First-principles data

We ran r2SCAN on Zn3In2O4 [P-3m1] and found that its ΔE_f is -1.39 eV atom⁻¹.
We ran r2SCAN on Cs40Na10CrAg9Bi20 [P-1] and found that its ΔE_f is -0.46 eV atom⁻¹.